Measurements on Si0.5Ge0.5 (alloy, amorphous) find an optical gap of 1.43 eV (film, hydrogenated a-Si,Ge:H, about 50 at.% Ge, magnetron sputtered, Tauc plot). hexagonal GeSi (P-6m2) was studied in LDA (VWN), where its calculated bandgap equals 0.24 eV.